{"compound": "Cs2Fe2I5Br", "space_group": "Cm", "method": "r2SCAN", "longitudinal sound velocity v_l (polycrystalline) [km/s]": 1.835, "shear sound speed (polycrystalline) [km/s]": 0.992, "θ_D from elastic constants [K]": 93.97}
{"compound": "TiAuAl", "space_group": "F-43m", "method": "HSE06", "longitudinal sound velocity v_l (polycrystalline) [km/s]": 5.172, "shear sound speed (polycrystalline) [km/s]": 2.782, "θ_D from elastic constants [K]": 349.7}
{"compound": "CrCo3", "space_group": "I4/mmm", "method": "PBEsol", "remark": "doubtful", "longitudinal sound velocity v_l (polycrystalline) [km/s]": 6.842, "shear sound speed (polycrystalline) [km/s]": 4.022, "θ_D from elastic constants [K]": 610.8}